At the DFT (PBEsol) level, magnesium tin selenide (Mg4SnSe5) in R-3m shows a computed smallest direct gap of 1.289 eV.
According to rev-vdW-DF2, PtNb2S4Se2 in C2/m (remark: doubtful: it includes the strain energy of another functional's geometry) has an enthalpy of formation of -0.89 eV atom⁻¹.
At the HISS level, FeRuCo16 in C2/m shows a density of electronic states g(E) within roughly 0.4 eV on either side of the Fermi level of 0.184 states/eV per atom, a spin polarisation of the electronic states near the Fermi level of 3.88 % and a largest atomic spin magnetic moment of 3.434 μ_B.
At the HSEsol+SOC level, Cr4Al in I4/m shows a density of electronic states g(E) within roughly 0.2 eV on either side of the Fermi level of 0.432 states/eV per atom.